Calculated properties

ordered CGe0.4Si0.6 (space group Imm2, orthorhombic)
functional: DFT-LDA
formation energy per atom: 0.7 eV/atom

ZnS (space group P3m1, trigonal)
functional: optB86b-vdW
calculated bandgap: 2.1 eV
experiment: ZnS (phase not stated): band gap = 3.6 eV (300 K)

Y2AsN (space group P4/mmm)
functional: MACE-MPA-0 (machine-learned potential)
lowest optical phonon frequency at Γ (imaginary shown as negative): -233.9 1/cm

ZrNi2Ge (space group P63/mmc, hexagonal)
functional: HSE06 hybrid DFT
remark: doubtful: it includes the strain energy of another functional's geometry
formation energy per atom: -0.7 eV/atom

Ti4N3 (space group Cmmm, orthorhombic), ε_[010] = -1.5%, uniaxial
functional: DFT (PBEsol)
V/N: 10 Å^3/atom

KRbO (space group P4/nmm, tetragonal)
functional: r2SCAN meta-GGA
lowest optical phonon frequency at Γ (imaginary shown as negative): -44.65 1/cm

TaTiGe (space group I4/mmm, tetragonal)
functional: MS-PBEl
formation energy per atom: -0.5 eV/atom

Li3CoNi5Ge3 (space group Imm2)
functional: DFT (PBEsol)
bulk modulus K: 154 GPa

Cu3AuInSn (space group P3m1, trigonal)
functional: HSE06 hybrid DFT
calculated bandgap: 0.0 eV

Tl2TeS4 (space group I4/m, tetragonal)
functional: mBJ
remark: doubtful
harmonic mean of the directional hole effective masses: 2.340 m_e

In6Te3SeS2 (space group P1, triclinic)
functional: r²SCAN+D3(BJ)
density: 5.733 g cm⁻³
average nearest-neighbor distance ⟨dNN⟩: 2.666 Å
cell length a: 6.571 Å
lattice parameter b: 6.695 Å
unit-cell parameter c: 8.594 Å
average bond length from Se to its 3 closest atoms: 2.707 Å

TiCoNi (space group Imma, orthorhombic)
functional: PBEsol+SOC
calculated bandgap: 0.0 eV

LaBiRuAlO6 (space group R3), at 3 GPa
functional: r2SCAN meta-GGA
average DOS within approximately ±0.2 eV of the Fermi level: 0.404 states/eV per atom
spin polarization around the Fermi energy: -99.89 %
largest local magnetic moment (spin contribution): 0.648 μB

K2TaNbO6 (space group R3m)
functional: DFT-LDA
calculated direct gap Eg,dir: 1.925 eV

Hf2GaB6 (space group P6/mmm, hexagonal)
functional: r2SCAN meta-GGA
formation energy per atom: -0.5 eV/atom

HfSSe (space group P3m1, trigonal)
functional: HSE12s
calculated direct gap Eg,dir: 1.887 eV